Tl3ErBi2Se6 [C2/m] by r²SCAN+rVV10 shifted to the HSE06 gap -> index of refraction along b at a wavelength of 589 nm 4.45, refractive index at 589 nm normal to the bc plane 4.48, refractive index n in the crystallographic c direction at λ = 589 nm 4.67
Nb2CoRh [P4/mmm] by DFT (r2SCAN) -> occupation n_4d per Nb atom 4.3, occupied Nb 4d band centre relative to EF -2.46 eV, occupation n_3d per Co atom 7.7, occupied Co 3d band centre relative to EF -2.51 eV, occupation n_4d per Rh atom 8.2, occupied Rh 4d band centre relative to EF -2.97 eV
BaCaAu4Bi2 [R-3m] by r²SCAN+rVV10 -> L* value 80, a* 5, CIE b* 11, chroma C* 12
CaAl2 [P63/mmc] by DFT (r2SCAN) -> real part of the dielectric constant at a wavelength of 633 nm -7.2, imaginary relative permittivity (2nk) at 633 nm 33
Cu3ZnF7 [R3m] by DFT (r2SCAN) -> atomic volume 13.9 Å³/atom
Sr2MgNiSn6 [P-3m1] by DFT (r2SCAN) -> optical absorption per unit volume of a small spherical particle in water between 400 and 700 nm 14 μm²/μm³, optical absorption per unit volume of a small spherical particle in water between 700 and 1350 nm 5.1 μm²/μm³
Ba2Au3As [Fmmm] by DFT (r2SCAN) -> imaginary part of the interband dielectric function at 3 eV 8.1, imaginary part of the interband dielectric function at 5 eV 6.6
Rb2Li14Pb3O14 [Immm] by DFT (r2SCAN) -> formation enthalpy -1.76 eV/atom
Ru5Rh3 [Pmm2] by DFT (r2SCAN) -> imaginary part of the interband dielectric function at 3 eV 31, imaginary part of the interband dielectric function at 5 eV 7.2
Pd12PtBi3 [P4/mmm] by DFT (r2SCAN) -> L* value 85, a* -2, CIE b* 2, chroma C* 2
TaCoZn [Cmcm] by DFT (r2SCAN) -> formation enthalpy -0.12 eV/atom
Ta7Fe6B8 [P6/m] by DFT (r2SCAN) -> average partial charge on tantalum by Bader partitioning 1.39 e, average partial charge on iron by Bader partitioning -0.25 e, average partial charge on boron by Bader partitioning -1.03 e